Simulation summary

Formula & System & Theory & Remark & Uncorrected oxygen removal energy at the stoichiometric interface with respect to O$_{2}$ at 0 K [eV per O removed] \\
\hline
a shorted capacitor of polar (Pca21) Hf0.5Zr0.5O2 (001) between O-ended RuO2(100) electrodes & 8 cation planes thick, ordered alloy, rutile RuO2 strained to fit the film, abrupt single-domain model, polarization counted from cubic fluorite, with 1 O removed for each outermost cation at its top interface, polarized away from the top interface & PBEsol with a finer k-mesh on r2SCAN+rVV10 geometries & not checked against measurements; an electrode reconstructed; an energy is sensitive to spin; the reference film became distorted at an interface; includes any change in the interface's reconstruction & 2.72 \\